Sc2UO6 [P-31m, #162] by r2SCAN -> ρ 6.26 g/cm3, energy above the lowest-energy combination of other phases 64 meV/atom, cohesive energy (E_coh) 6.95 eV per atom
Ti3N2H [R3m] by r2SCAN -> ρ 4.99 g/cm3, energy above the lowest-energy combination of other phases -1 meV/atom, cohesive energy (E_coh) 5.85 eV per atom, N(EF) 0.26 per eV per atom
Ba3Al2Sn2 [Immm, #71] by r2SCAN -> ρ 4.62 g/cm3, energy above the lowest-energy combination of other phases -12 meV/atom, cohesive energy (E_coh) 3.47 eV per atom, N(EF) 0.35 per eV per atom
Ra2GaSi3H [P3m1, #156] by r2SCAN -> ρ 5.89 g/cm3, cohesive energy (E_coh) 3.50 eV per atom, N(EF) 0.183 per eV per atom
Tl2SrTe2 [P-3m1, #164] by r2SCAN -> ρ 6.41 g/cm3, cohesive energy (E_coh) 3.11 eV per atom
Sm3TaO7 [Ama2] by PBEsol -> ρ 8.11 g/cm3
ScNi2Si2 [I4/mmm, #139] by r2SCAN -> ρ 5.29 g/cm3, energy above the lowest-energy combination of other phases -36 meV/atom, cohesive energy (E_coh) 5.34 eV per atom, N(EF) 0.68 per eV per atom
TlSr(CO3)F [P-6m2] by r2SCAN -> ρ 5.34 g/cm3, energy above the lowest-energy combination of other phases 32 meV/atom, cohesive energy (E_coh) 5.27 eV per atom
TbRu2P2 [I4/mmm] by r2SCAN -> ρ 9.01 g/cm3, energy above the lowest-energy combination of other phases -31 meV/atom, N(EF) 0.37 per eV per atom
HCl [P63/mcm] by r2SCAN+rVV10 -> ρ 1.59 g/cm3, energy above the lowest-energy combination of other phases 22 meV/atom, cohesive energy (E_coh) 2.43 eV per atom; vs experiment: HCl (β, Fm-3m): density = 1.47 g/cm³ (107 K)
NaLiAu [Pnma, #62] by r2SCAN -> ρ 6.13 g/cm3, energy above the lowest-energy combination of other phases 43 meV/atom, cohesive energy (E_coh) 2.36 eV per atom, N(EF) 0.27 per eV per atom
Ag2PbBr4 [I4/mmm, #139], without spin polarization by r2SCAN -> ρ 6.03 g/cm3
CaSn2F6 [Cmc2_1, #36] by r2SCAN+rVV10 -> ρ 4.64 g/cm3, energy above the lowest-energy combination of other phases 28 meV/atom, cohesive energy (E_coh) 4.64 eV per atom
LiBrO3 [P6_3, #173] by r2SCAN -> ρ 3.48 g/cm3, energy above the lowest-energy combination of other phases 83 meV/atom, cohesive energy (E_coh) 2.92 eV per atom; vs experiment: LiBrO3 (phase not stated): density = 3.76 g/cm³ (298 K, X-ray)
LiBeSnF5 [C2/m, #12] by r2SCAN+rVV10 -> ρ 4.03 g/cm3, energy above the lowest-energy combination of other phases 98 meV/atom, cohesive energy (E_coh) 4.63 eV per atom
LuCuO2 [R-3m] by r2SCAN -> ρ 7.76 g/cm3, energy above the lowest-energy combination of other phases 31 meV/atom, cohesive energy (E_coh) 6.05 eV per atom
Hg3In [Pm-3m, #221] by PBEsol -> ρ 12.42 g/cm3, N(EF) 0.28 per eV per atom
Rb2PdAs2 [Cmcm, #63] by r2SCAN+rVV10 -> ρ 4.73 g/cm3, energy above the lowest-energy combination of other phases -82 meV/atom, cohesive energy (E_coh) 3.06 eV per atom
ZnHfF6 [P312] by r2SCAN -> ρ 5.58 g/cm3, energy above the lowest-energy combination of other phases 21 meV/atom, cohesive energy (E_coh) 5.14 eV per atom
TiPt3 [I4/mmm, #139] by r2SCAN -> ρ 17.28 g/cm3, energy above the lowest-energy combination of other phases 37 meV/atom, N(EF) 0.50 per eV per atom
BaSrTi2N4 [P4mm, #99] by r2SCAN -> ρ 5.12 g/cm3, energy above the lowest-energy combination of other phases 14 meV/atom, cohesive energy (E_coh) 5.60 eV per atom
TiV4B4P3 [P-6m2] by r2SCAN+rVV10 -> ρ 5.11 g/cm3, energy above the lowest-energy combination of other phases 9 meV/atom, cohesive energy (E_coh) 5.97 eV per atom, N(EF) 0.34 per eV per atom
CsBr2Cl [Pmn21] by r2SCAN+rVV10 -> ρ 3.78 g/cm3, energy above the lowest-energy combination of other phases 18 meV/atom, cohesive energy (E_coh) 2.47 eV per atom
ZrSiTe [P4/nmm, #129] by r2SCAN+D4 -> ρ 6.05 g/cm3, N(EF) 0.22 per eV per atom; vs experiment: density = 6.309 g/cm³ (tetragonal, X-ray density from lattice parameters)
SrNiGa3 [Cmcm] by r2SCAN -> ρ 6.24 g/cm3, energy above the lowest-energy combination of other phases 57 meV/atom, cohesive energy (E_coh) 3.47 eV per atom, N(EF) 0.31 per eV per atom
NaTlS2 [I4/mcm] by r2SCAN -> ρ 5.20 g/cm3, energy above the lowest-energy combination of other phases 44 meV/atom, cohesive energy (E_coh) 2.92 eV per atom
Tl2BaS2 [P-3m1, #164] by r2SCAN -> ρ 6.15 g/cm3, energy above the lowest-energy combination of other phases 9 meV/atom, cohesive energy (E_coh) 3.65 eV per atom
Si3P2 [P21/m] by r2SCAN -> ρ 2.29 g/cm3, energy above the lowest-energy combination of other phases 66 meV/atom, cohesive energy (E_coh) 4.23 eV per atom
Cs2Se2O5 [C2/c, #15] by r2SCAN -> ρ 4.02 g/cm3, energy above the lowest-energy combination of other phases 12 meV/atom, cohesive energy (E_coh) 3.65 eV per atom
Na2CdGeS4 [I-4, #82] by r2SCAN+rVV10 -> ρ 3.08 g/cm3, energy above the lowest-energy combination of other phases 20 meV/atom, cohesive energy (E_coh) 3.42 eV per atom
NaSbP2Se6 [P21] by r2SCAN+rVV10 -> ρ 4.42 g/cm3, energy above the lowest-energy combination of other phases 13 meV/atom, cohesive energy (E_coh) 3.11 eV per atom
LiPd2In [I4/mmm, #139] by r2SCAN -> ρ 8.96 g/cm3, cohesive energy (E_coh) 3.68 eV per atom, N(EF) 0.226 per eV per atom